{"formula": "bare W(110)", "case": "MoF6 adsorbed on a full inhibitor layer of butanethiol (bound by BuSH → C4H9S* + ½ H2; 6.1 per nm²), less one molecule per cell,, 1.48 nm² cell, gas at 10 Pa", "xc": "transition-state theory on optB88-vdW//r²SCAN+rVV10", "remark": "not checked against measurements; the inhibitors move aside, over an unknown barrier; the reference layer relaxed to a lower form; with estimated vibrations", "log10(equilibrium coverage) of the molecularly adsorbed species at 400 °C, as a fraction of sites and with reactions neglected": 0.0}
{"formula": "amorphous HfO2 with 6.7×10¹⁴ OH/cm²", "case": "reaction Hf(NMe2)4 → HfC8H24N4(H)* (in which the surface's O-H bond parts, with what it took from the surface in brackets; Hf(NMe2)4 = tetrakis(dimethylamido)hafnium) at a full inhibitor layer of butyltrihydroxysilane (bound by Si(nBu)(OH)3 + OH* → SiC4H11O3* + H2O; 4.2 per nm²), less one molecule per cell,, A = 1.19 nm², P = 10 Pa", "xc": "transition-state theory on r²SCAN+rVV10", "remark": "not checked against measurements; from a constrained structure, not a true saddle; one patch of a glass that a learned potential made; the product can fall back, so it assumes a further step that takes 1 s; the reference layer relaxed to a lower form; with estimated vibrations", "log10 of the net turnover frequency in s⁻¹ at 150 °C, neglecting competing reactions": -2.7, "log10 of the net turnover frequency in s⁻¹ at 250 °C, neglecting competing reactions": -6.2, "log10 of the net turnover frequency in s⁻¹ at 350 °C, neglecting competing reactions": -8.5}
{"formula": "clean TiN (100) facet", "case": "reaction [C4H9S]* + ZrCp(NMe2)3 → NMe2* + [C4H9S]Zr(C5H5)(NMe2)2 (ZrCp(NMe2)3 = (cyclopentadienyl)tris(dimethylamido)zirconium) at a full inhibitor layer of butanethiol (bound by BuSH → C4H9S* + ½ H2; 5.6 per nm²), less one molecule per cell,, 1.78 nm² surface unit cell", "xc": "r²SCAN+rVV10", "remark": "not checked against measurements; from a constrained structure, not a true saddle; its electronic state is in doubt; the reference layer relaxed to a lower form", "transition-state energy relative to the adsorbed state [eV]": 4.48}
{"formula": "Ru (0001), bare", "case": "bis(ethylcyclopentadienyl)ruthenium adsorbed on a full inhibitor layer of chlorotrimethylsilane (bound by SiMe3Cl → SiC3H8Cl* + ½ H2; 2.5 per nm²), less one molecule per cell,, 1.57 nm² surface unit cell", "xc": "r²SCAN+rVV10", "remark": "a better pose may have been missed; the inhibitors move aside, over an unknown barrier", "minimum C(molecule)–Ru(surface) distance [Å]": 2.40, "interatomic distance of the closest molecule–surface ruthenium–ruthenium pair [Å]": 2.58, "z(Ru, precursor) − z(top heavy atom, undisturbed layer) [Å]": -2.3, "net Bader charge on the adsorbed molecule [e]": -0.09}